Simulation summary

Crystal, Symmetry, System, Theory, Remark, Result
Ti2Mg3Lu2GeO12, I41/acd, -, DFT-HSE06, -, calculated smallest direct gap 5.58 eV
Y4C3, I-43d, -, DFT-r2SCAN, -, rigidity modulus 28 GPa; Young's modulus 76 GPa
OsW2C, R-3m, -, DFT-PBEsol, -, rigidity modulus 183 GPa; Young's modulus 467 GPa
IrSb2, P21/c, element: Sb, "r²SCAN+rVV10, harmonic", -, square root of the one-axis MSD of antimony atoms at 298 K from vdW-corrected r²SCAN 0.063 Å
NaB3C, Pnma, -, DFT-r2SCAN, -, average volume per atom 8.6 Å3/atom
Sc2TlPS2, P-3m1, -, DFT-r2SCAN, -, calculated energy gap 0.36 eV
Au5Gd3O12, P-1, -, DFT-HSE06, -, calculated band gap with SOC 3.07 eV; ρ 10.20 g/cc; formation energy with respect to competing phases 25 meV/atom
LiC5, Cmmm, -, isotropic Eliashberg theory in PBEsol, -, isotropic Migdal–Eliashberg critical temperature 0.3 K
WInO4, C2/c, spin-paired calculation, DFT-r2SCAN, -, average volume per atom 12.8 Å3/atom
HfNb, Pm-3m, -, DFT-r2SCAN, -, rigidity modulus 28 GPa; Young's modulus 77 GPa
HfGeO4, Cmmm, -, DD-r²SCANH with spin-orbit coupling, -, calculated energy gap 4.36 eV
Ga5O12B3, R-3c, -, DFT-HSE06, -, E_f -2.06 eV atom⁻¹
SrPbDyTaO6, P21/c, temperature: 300, Boltzmann equation in r²SCAN, -, "lattice thermal conductivity (κxx + κyy + κzz)/3 at 300 K (r2SCAN, BTE) 1.40 W/mK; lowest directional κL at 300 K (r2SCAN, phonon BTE) 1.34 W/mK; ratio of κL in the most conductive direction to that in the least conductive at 300 K (Boltzmann transport, r²SCAN) 1.10; mode-averaged phonon linewidth normalized by frequency at 300 K with the r2SCAN meta-GGA 5.1 %; r2SCAN coherence fraction κC/(κP + κC) at 300 K 43 %"
Sn2Zn3Rb2Sb6, I-43m, -, DFT-r2SCAN, -, calculated energy gap 0.79 eV
ordered GeSiI0.5Br0.5, P2/m, -, DFT-HSE06, -, calculated energy gap 1.37 eV
In3PdRh2Ge4, I4/mmm, -, DFT-r2SCAN, -, ρ 8.54 g/cc; formation energy with respect to competing phases 32 meV/atom; crystal binding energy relative to isolated atoms 4.12 eV atom⁻¹; total density of states (TDOS) at EF 0.23 per eV per atom
NbBa3O6, P1, -, derived from displacements and Berry phases for the dielectric response (r²SCAN), -, mean polar phonon frequency 114 cm⁻¹
TiOS, P213, carriers: holes, "PBEsol, with the gap widened to HSE06's", -, optical dielectric constant ε∞ with the gap opened to match HSE06 9.6; static dielectric constant ε0 with a scissor correction to the HSE06 gap 21.0
CuYSeS, P3m1, -, DFT-r2SCAN, -, E_f -1.49 eV atom⁻¹
Al2Ni2O7, C2/m, -, DFT-r2SCAN, -, magnetization M 0.00 Bohr magnetons per atom
CdGe7Te8, R3m, "temperature: 600, bands: hse06, carriers: holes, doping: 19", strained cells' stresses (r²SCAN+rVV10), -, P-wave modulus (AMSET input) 67 GPa
VTaC, P3m1, -, DFT-r2SCAN, -, E_f -0.58 eV atom⁻¹
Ni2Ba3, P-6m2, -, DFT-r2SCAN, -, E_f 0.03 eV atom⁻¹
VMgS2, P4/mmm, -, DFT-HSE06, -, calculated smallest direct gap 2.69 eV
PbCa2SrSe4, P4/mmm, "wavelength: 980, thickness: 1000, diameter: 20, bias: 1, gap: HSE06, bands: hse06", "a photodiode's simulation (drift-diffusion, with HSE06's gap and carriers and r²SCAN's spectrum)", -, photodiode f_3dB 19.62 GHz; quantum efficiency η at λ = 980 nm 100 %; bandwidth-efficiency product (BEP) 19.58 GHz; saturation photocurrent density 1691.6 A/cm²
SnTiO3, I4/m, -, DFT-HSE06, -, valence-band Nv*K* at the HSE06 level 1.1; smallest eigenvalue of the HSE06 hole effective mass tensor 0.66 m₀; HSE06-calculated hole mass mh along the highest-mass direction 2.10 m₀; min[E_VB1(k) − E_VB2(k)] for the top two valence bands near the VBM (HSE06) 1.12 eV; assured p-type complexity factor at the HSE06 level 1.1; assured hole density-of-states effective mass (HSE06) 0.89 m₀
beta-Bi2O3(101) surface, -, -, r²SCAN+rVV10, -, surface energy γ 0.55 J/m²
sulvanite-type TaCu3Te4, -, -, r²SCAN+rVV10, -, rigidity modulus 25 GPa; Young's modulus 61 GPa
Na4MgN, P4/nmm, (001) surface, DFT-r2SCAN, -, surface energy γ 0.18 J/m²
AgCs4PO4, P21/c, -, DFT-r2SCAN, -, bulk elastic modulus 18 GPa
In12Cd12Na5, I-43m, -, "r²SCAN, for the best-conducting or the mean polarisation", above a zero of ε1 at 0.21 eV that is too damped to count, lowest plasmon energy ħω_p (highest-conductivity or averaged polarization) 9.30 eV
Pt2ThB2C, I4/mmm, -, DFT-r2SCAN, -, ρ 13.63 g/cc; formation energy with respect to competing phases 33 meV/atom; crystal binding energy relative to isolated atoms 6.93 eV atom⁻¹; total density of states (TDOS) at EF 0.43 per eV per atom